{"compound": "BaO3Ta (111) surface", "space_group": "Pm-3m, No. 221", "method": "r2SCAN", "surface formation energy [J/m²]": 1.47}
{"compound": "Cu2Nb3 (110) surface", "space_group": "I4/mmm, No. 139", "method": "r2SCAN", "surface formation energy [J/m²]": 2.07}
{"compound": "Ga7Se20Y (010) surface", "space_group": "Cm, No. 8", "method": "r²SCAN+rVV10", "remark": "perhaps lowered by a distortion", "surface formation energy [J/m²]": 0.60}
{"compound": "NaBi3O4I2", "space_group": "Amm2", "system": "(001) surface", "method": "r2SCAN", "remark": "may be polar", "surface formation energy [J/m²]": 0.34}
{"compound": "Co7Er3Mn2 (11-26) surface", "space_group": "R-3m, No. 166", "method": "r2SCAN", "surface formation energy [J/m²]": 1.82}
{"compound": "CsI4 (001) surface", "space_group": "P21/c, No. 14", "method": "r²SCAN+rVV10", "surface formation energy [J/m²]": 0.16}
{"compound": "RhScTe (210) surface", "space_group": "F-43m, No. 216", "method": "r²SCAN+rVV10", "surface formation energy [J/m²]": 1.44}
{"compound": "Be2GeSiN4", "space_group": "I-4", "system": "(102) surface", "method": "r2SCAN", "remark": "may be polar", "surface formation energy [J/m²]": 2.66}
{"compound": "Co5Fe4 (107) surface", "space_group": "I4/mmm, No. 139", "method": "r2SCAN", "surface formation energy [J/m²]": 2.83}
{"compound": "O26SZn27 (110) surface", "space_group": "F-43m, No. 216", "method": "r2SCAN", "surface formation energy [J/m²]": 1.04}
{"compound": "B3Ir2 (10-13) surface", "space_group": "P63/mmc, No. 194", "method": "r2SCAN", "surface formation energy [J/m²]": 1.83}
{"compound": "ZrSb", "space_group": "P213", "system": "(110) surface", "method": "r2SCAN", "surface formation energy [J/m²]": 1.18}
{"compound": "Mn10Pb3Sn3 (0001) surface", "space_group": "P-62m, No. 189", "method": "r2SCAN", "surface formation energy [J/m²]": 0.65}
{"compound": "CaAu", "space_group": "Cmcm", "system": "(111) surface", "method": "r2SCAN", "surface formation energy [J/m²]": 0.67}
{"compound": "Al16Pd7Ti6 (111) surface", "space_group": "Fm-3m, No. 225", "method": "r²SCAN+rVV10", "surface formation energy [J/m²]": 1.78}
{"compound": "inverse perovskite Ba3OPb (210) surface", "space_group": "Pm-3m, No. 221", "method": "r2SCAN", "surface formation energy [J/m²]": 0.63}